Calculated properties

formula	case	method	remark	Arrhenius activation energy for molecular desorption (250 °C) [eV]	decadic logarithm of the molecular desorption rate constant in s⁻¹ at 150 °C	decadic logarithm of the molecular desorption rate constant in s⁻¹ at 250 °C	decadic logarithm of the molecular desorption rate constant in s⁻¹ at 350 °C
amorphous SiO2 with 4.1 OH per nm²	tricarbonyl(1,3-cyclohexadiene)ruthenium adsorbed on a full inhibitor layer of (dimethylamino)trimethylsilane (bound by SiMe3(NMe2) + H* → SiC3H9* + C2H7N; 2.8 per nm²), less one molecule per cell,, 1.45 nm² cell	transition-state theory on ωB97M-V//r2SCAN+rVV10	not checked against measurements; one patch of a glass that a learned potential made; the slab has a lower form; with estimated vibrations	0.64	10.4	11.8	12.8